DFT results

Crystal; Space group; Case; Method; Remark; E_form [eV]
YScN2; Pmmm; V(Y)^× (site 1 of 2), 24-atom cell, μi = μi(pure element); DFT (r2SCAN); -; 9.53
SrSnS2; Pmn21; V(Sn)^×, 32-atom cell, μi = μi(pure element); PET-OMat-S (machine-learned potential); -; 0.95
CoPt2Ni2; R3m; V(Pt)^× (next to 3 Ni and 9 Pt), 35-atom cell, μi = μi(pure element); DFT (PBEsol); -; 1.14
CaAu3Al7; R-3c; neutral Al vacancy (9-fold site), 44-atom cell, from the pure elements; PET-OMat-S (machine-learned potential); -; 1.71
Ta2CrRu; Fm-3m; V(Cr)^×, 32-atom cell, μi = μi(pure element); PET-OMat-S (machine-learned potential); -; 1.71
MgZn2O3; Pmn21; Mg(Zn)^× (site 2 of 2), 48-atom cell, μi = μi(pure element); mBEEF; doubtful: it includes the strain energy of another functional's geometry; -2.59
α-FeSO4; Cmcm; Fe(S)^×, 36-atom cell, μi = μi(pure element); hybrid DFT (HSE06); doubtful: it includes the strain energy of another functional's geometry; 3.78
filled skutterudite LaOs4As12; -; V(Os)^×, 34-atom cell, μi = μi(pure element); SevenNet-l3i5 (machine-learned potential); -; 2.06
Rb2OsF2Cl4; C2/m; neutral Rb interstitial, 36-atom cell, from the pure elements; DFT (PBEsol); -; -0.98
MgY2ScC; P4/mmm; Mg(Y)^×, 40-atom cell, μi = μi(pure element); WC; doubtful: it includes the strain energy of another functional's geometry; 1.14
Sr4Zn; Pm-3m; V(Zn)^×, Sr-rich case, periodic cell with 35 atoms; DFT-LDA; doubtful: it includes the strain energy of another functional's geometry; 1.05
Pt2S3Se; P3m1; V(Pt)^× (site 2 of 4), 36-atom cell, μi = μi(pure element); vdW-DF2; doubtful: it includes the strain energy of another functional's geometry; 2.59
ScGa5Al2N8; Cm; V(N)^× (site 4 of 8), 32-atom cell, μi = μi(pure element); SCAN; doubtful: it includes the strain energy of another functional's geometry; 5.00
Li2PdBr6; P-31m; H(i)^×, 27-atom cell, μi = μi(pure element); DFT (r2SCAN); doubtful: it includes the strain energy of another functional's geometry; 0.30
Cs4AuBr3; Cmmm; Au(Br)^× (site 2 of 2), 32-atom cell, μi = μi(pure element); DFT (PBEsol); -; 3.60
Ta10Nb3; P-1; V(Ta)^× (next to 8 Ta), Ta-rich case, periodic cell with 26 atoms; DFT (r2SCAN); -; 3.07
LiAg2SbS4; I-4; V(S)^×, 32-atom cell, μi = μi(pure element); SevenNet-l3i5 (machine-learned potential); -; 0.36
In4Ga2P5As; Pm; V(Ga)^× (next to 4 P), 24-atom cell, μi = μi(pure element); DFT-LDA; doubtful: it includes the strain energy of another functional's geometry; 4.39
Sc2InN3; Pmmm; V(In)^×, 24-atom cell, μi = μi(pure element); DFT (r2SCAN); -; 5.13
Zr5Ti3N4; Pmm2; Ti(Zr)^× (site 3 of 4), 36-atom cell, μi = μi(pure element); r2SCAN+D3(BJ); -; -0.11
ZrGe; Cmcm; C(i)^×, Zr-rich case, periodic cell with 24 atoms; hybrid DFT (HSE06); doubtful: it includes the strain energy of another functional's geometry; 2.05
LaZr2NbO8; I-4; Li(i)^×, 24-atom cell, μi = μi(pure element); SevenNet-0 (machine-learned potential); -; 0.11
Sc5BiTe4; Immm; V(Sc)^× (site 3 of 3), 30-atom cell, μi = μi(pure element); DFT-LDA; doubtful: it includes the strain energy of another functional's geometry; 0.37
Nb10Ga3Sn3; P1; neutral Ga vacancy (next to 2 Ga and 8 Nb), 32-atom cell, from the pure elements; DFT (PBEsol); -; 3.29
Sn3Si2; Cm; V(Si)^× (site 2 of 4), Si-rich case, periodic cell with 30 atoms; DFT (PBEsol); -; 1.33
CdZn2Se2Te; Cm; neutral Zn vacancy (site 3 of 4), 36-atom cell, from the pure elements; DFT (r2SCAN); -; 3.33
Ti4C3O; Cmmm; V(Ti)^× (next to 4 C and 2 O), 32-atom cell, μi = μi(pure element); DFT-LDA; doubtful: it includes the strain energy of another functional's geometry; 5.77
LaMnAl3; Pm-3m; N(i)^×, 40-atom cell, μi = μi(pure element); DFT (r2SCAN); -; -0.80
NbCo4Au; F-43m; Au(Nb)^×, 24-atom cell, μi = μi(pure element); SevenNet-l3i5 (machine-learned potential); -; 2.74
V5O12; P1; neutral V vacancy (site 4 of 5), 34-atom cell, O-rich; r2SCAN+rVV10; doubtful: it includes the strain energy of another functional's geometry; 3.36
In2AsSb; P1; V(As)^× (site 2 of 2), 32-atom cell, μi = μi(pure element); r2SCAN+D3(BJ); doubtful: it includes the strain energy of another functional's geometry; 2.67
Au7AgGa2Sb2; I4/mmm; C(i)^×, 24-atom cell, μi = μi(pure element); TM; doubtful: it includes the strain energy of another functional's geometry; 2.83